We ran optB88-vdW on As substituting for Ta in θ-TaN (P-6m2) (1 in 18) (remark: doubtful: it includes the strain energy of another functional's geometry) and found that its substitution energy is 5.28 eV.

When Au replacing Hf (15-fold site) in Hf5Ge3 (No. 193) (1 in 20) is calculated with DFT-r2SCAN, the substitution energy is 1.56 eV.

We ran DFT-r2SCAN on the Ni4InSn6 (001) surface (No. 121) (14.1 Å film) and found that its density of states within about 0.2 eV of the Fermi level is 0.438 states/eV per atom.

When neutral antisite Sb on the In sublattice (site 3 of 5) in In5GaP4Sb2 (No. 8) (36-atom cell, from the pure elements) is calculated with r2SCAN+D4 (remark: doubtful: it includes the strain energy of another functional's geometry), the formation energy is 2.02 eV.